Computed values

rhombohedral CH₃O₃PPb (space group R3̄) by r2SCAN+rVV10 => minimum hydrogen–carbon bond distance d_min 1.09 Å, minimum phosphorus–oxygen bond distance d_min 1.53 Å, minimum lead–oxygen bond distance d_min 2.26 Å